NaCl-type BaS, +0.75% biaxial strain in the (111) plane by PBEsol → calculated band gap 1.97 eV; vs measured: unstrained BaS (rock salt, Fm-3m): band gap = 3.78 eV (indirect)
SiGeO4 (I41md) by r2SCAN → calculated band gap 3.94 eV